First-principles data

Cs2SCl4IBr in No. 107 / r2SCAN / electron effective mass: 0.47 electron masses
Ba3Ga4O9 in No. 166 / SCAN+rVV10 / electron effective mass: 0.25 electron masses
potassium magnesium vanadate in No. 63 / MS1 / electron effective mass: 4.98 electron masses
Zn3ScAlS6 in R3m / rVV10 (remark: doubtful: the gap is so narrow that the bands may be inverted) / electron effective mass: 0.75 electron masses
ordered HfCl2I0.5Br1.5 in No. 1 / r2SCAN+D3(BJ) (remark: doubtful) / electron effective mass: 2.36 electron masses
Be2CdSe3 in Cc / PBEsol / electron effective mass: 0.19 electron masses
CdSnZn2Te4 in No. 82 / PBEsol / electron effective mass: 0.23 electron masses
Rb2K3NaO2Te in No. 25 / LDA / electron effective mass: 0.35 electron masses